full-Heusler SnFe2Ti by PBE -> density of states within about 0.4 eV of the Fermi level 0.361 states/eV per atom